First-principles data

formula & space group & case & theory & remark & result \\
\hline
ordered ZnSn0.5Si0.5O3 & R3 & +2.4% equibiaxial strain in (0001) & rigid-ion Morse (force field) & - & atomic volume 10.5 Å^3/atom \\
ordered MgBr1.5I0.5 & P3m1 & -1.5% axial strain in the [11-20] direction & HSE06@PBE & - & theoretical E_gap 3.89 eV \\
Ti3TlC & Pm-3m & - & PBEsol & - & N(E) within ~0.2 eV of E_F 0.806 states/eV per atom \\
Al7P3As4 & C2 & +2% equibiaxial strain in (001) & HSE06@PBE & - & theoretical E_gap 1.99 eV \\
AuAlAsBr & R3m & in the AuAlAsCl lattice & PBEsol+D3(BJ) & - & theoretical direct gap E_g,dir 0.869 eV \\
ordered Sn0.5Si1.5GeC & Cm & - & PET-OMat-S (machine-learned potential) & without LO-TO splitting & ω_max(Γ) 745 cm-1 \\
ordered W0.5Mo0.5N & P-3m1 & +2.4% equibiaxial strain in (0001) & PBEsol & - & strain along the (0001) plane normal -1.475 % \\
PbGe5 & P21 & - & PBEsol & - & atomic volume 22.6 Å^3/atom \\
HfSn2SiO8 & Pmmm & - & SevenNet-l3i5 (machine-learned potential) & - & formation energy per atom -2.20 eV/atom \\
Y3InN4 & C2/m & - & PBE & without LO-TO splitting & ω_max(Γ) 545 cm-1 \\
ordered Si0.5Ge0.5 & Iba2 & - & rSCAN & - & N(E) within ~0.2 eV of E_F 0.075 states/eV per atom \\
lead monoxide & - & 2D sheet & PBE & - & CBM depth below vacuum 2.02 eV \\
C15 CaPd2 & Fd-3m & under an applied pressure of 6 GPa & r²SCAN & - & N(E) within ~0.2 eV of E_F 0.502 states/eV per atom \\
CdMnBi2 & P4/nmm & - & PW91 & not the ground state & N(E) within ~0.2 eV of E_F 0.739 states/eV per atom; spin polarization near the Fermi level -42.28 %; highest spin moment of any atom 3.380 Bohr magnetons \\
HfSn3O8 & Pmmm & +1.5% equibiaxial strain in (010) & PBEsol & - & lattice constant a 3.253 Å; lattice constant b 6.721 Å; lattice parameter c 6.892 Å; density 7.303 g cm⁻³; mean nearest-neighbor separation 2.081 Å; shortest bond length from Sn to its first coordination sphere 2.063 Å \\
HfSSe & P3m1 & -0.5% equibiaxial strain in (0001) & PBEsol+SOC & - & theoretical direct gap E_g,dir 1.238 eV \\